DFT results

Q: What does r2SCAN + SOC give for YCo (R-3m)?
A: The μ_orb of Y (spins ∥ a) is -0.007 μ_B.

Task: estimate the r2SCAN + SOC result for FeRh2Zn (P4/mmm).
Answer: local orbital moment on Fe for spin quantisation along the c axis 0.053 μ_B and μ_orb of Fe (spins ∥ a) 0.057 μ_B

Q: What does r2SCAN + SOC give for YFe2Si2B (P4/mmm)?
A: The μ_orb of Si (spins ∥ a) is -0.002 μ_B.

Q: What does r2SCAN + SOC give for MnAu6 (P4/mmm)?
A: The local orbital moment on Mn for spin quantisation along the c axis is -0.002 μ_B and the μ_orb of Mn (spins ∥ a) is -0.001 μ_B.